## PdSi2 [Fm-3m, cubic]
DFT (r2SCAN) results
density: 5.63 g/cm³
cohesive energy: 4.62 eV/atom
states at Fermi level: 0.276 per eV per atom

## GaAlN2 [P3m1, trigonal]
r2SCAN+rVV10 results
density: 4.77 g/cm³
energy above competing phases: 8 meV/atom
cohesive energy: 5.28 eV/atom